First-principles data

compound; symmetry; functional; cell volume per atom [A^3/atom]
HgCd3Zn4Te8; R3m; r2SCAN; 31.9